{"compound": "C2 Si1 Sn1", "space_group": "P3m1", "method": "PBEsol", "m_e* [m₀]": 0.42}
{"compound": "CuGaSi2O6", "space_group": "C2/c", "method": "PBEsol", "m_e* [m₀]": 0.63}
{"compound": "indium(III) phosphide", "space_group": "R-3m", "experimental value": "InP (F-43m): electron mass = 0.077 m_e (at Γ)", "method": "LDA", "remark": "doubtful: the gap is so narrow that the bands may be inverted", "m_e* [m₀]": 0.03}
{"compound": "caesium silver bismuth chloride double perovskite", "space_group": "Fm-3m", "system": "-1.2% biaxial strain in the (111) plane", "method": "GLLB-SC", "remark": "doubtful", "m_e* [m₀]": 0.38}